VPtS2Se2 [#164]; DFT-PBE (remark: doubtful: it includes the strain energy of another functional's geometry); formation energy -0.55 eV per atom
KLaSn2O6 [P4/mmm]; DFT-PBE; formation energy -1.93 eV per atom
Ba3S2Se [#187]; DFT-PBEsol; formation energy -2.07 eV per atom
Ga3Al3AsP5 [#1]; PBE+D3(BJ) (remark: doubtful: it includes the strain energy of another functional's geometry); formation energy -0.47 eV per atom
PbHfCSn [#25]; r2SCAN+rVV10 (remark: doubtful: it includes the strain energy of another functional's geometry); formation energy 0.32 eV per atom
WAlB3 [Cm]; SevenNet-0 (machine-learned potential); formation energy -0.23 eV per atom
VCo6Ge3Si3 [#183]; PET-OMat-S (machine-learned potential); formation energy -0.32 eV per atom
ordered Cs0.5Li0.5TaO3 [#225]; DFT-r2SCAN (remark: doubtful: it includes the strain energy of another functional's geometry); formation energy -2.69 eV per atom